r²SCAN run on Sr2CuRuO6 (Cm, #8) finished: mass per unit volume = 6.08 g cm⁻³, signed distance to the hull of all other phases (positive above) = 31 meV/atom, E_coh = 4.98 eV atom⁻¹
r²SCAN run on Ti2Pt3Al2Ge2 (P3m1, #156) finished: mass per unit volume = 9.26 g cm⁻³, signed distance to the hull of all other phases (positive above) = 101 meV/atom, E_coh = 5.49 eV atom⁻¹, DOS at the Fermi level = 0.40 per eV per atom
r²SCAN+rVV10 run on Li2PbZn3O6 (P31m) finished: mass per unit volume = 5.95 g cm⁻³, signed distance to the hull of all other phases (positive above) = 39 meV/atom, E_coh = 3.98 eV atom⁻¹
r²SCAN run on K4Mg2OSe3 (Cm, #8) finished: mass per unit volume = 2.78 g cm⁻³, signed distance to the hull of all other phases (positive above) = 179 meV/atom, E_coh = 3.28 eV atom⁻¹
r²SCAN run on TlScW2O8 (P2/c, #13) finished: mass per unit volume = 7.56 g cm⁻³, signed distance to the hull of all other phases (positive above) = 14 meV/atom, E_coh = 6.22 eV atom⁻¹
r²SCAN+U run on Ca2MgV4Si8O22F2 (C2/m, #12) finished: mass per unit volume = 3.30 g cm⁻³, signed distance to the hull of all other phases (positive above) = 6 meV/atom
r²SCAN run on HfNb3N6 (P21/m, #11) finished: mass per unit volume = 8.78 g cm⁻³, E_coh = 6.67 eV atom⁻¹, DOS at the Fermi level = 0.166 per eV per atom
r²SCAN+U run on MgFeGe2O6 (C2/c, #15) finished: mass per unit volume = 4.79 g cm⁻³, signed distance to the hull of all other phases (positive above) = 9 meV/atom